Simulation summary

- TaSn3SSe7 in P3m1, No. 156, Y-on-Ta substitution (Y_Ta), 1 out of 4: r2SCAN+D3(BJ) density of states within about 0.4 eV of the Fermi level 0.144 states/eV per atom